First-principles data

Task: estimate the GGA-PBEsol result for a (100) film of Sc2Al3Ge2 (about 10 Å thick (on the ordered crystal's own axes), with In for the outermost Al).
Answer: work function 4.08 eV

Q: What does LDA give for the (110) Pt3Ni surface (space group Pmmm) (film 4.4 angstroms in thickness)?
A: The work function is 5.71 eV.

Q: What does r²SCAN+SOC give for the (100) Nb6VPt surface (space group I4/mmm) (film 11.4 angstroms in thickness)?
A: The work function is 4.42 eV.

Q: What does GGA-PBEsol give for the (110) surface of Ta5Mo3 (space group P4/mmm) (6.8 Å film)?
A: The work function is 4.74 eV.

Q: What does HSE06 give for the (010) Ru3Pt2Ag surface (space group Cm) (film 6.8 angstroms in thickness)?
A: The work function is 4.58 eV.

Q: What does r²SCAN+D3(BJ)-ATM give for a nanosheet of WMoS3Se (space group Cm) (layer count 5) (remark: doubtful)?
A: The work function is 5.80 eV.

Task: estimate the GGA-PBEsol result for the (110) surface of Mn2FeGa (space group Fm-3m) (4.1 Å film).
Answer: work function 4.63 eV

Task: estimate the HISS result for the (110) surface of Ti4Nb3 (space group I4/mmm) (11.5 Å film).
Answer: work function 4.62 eV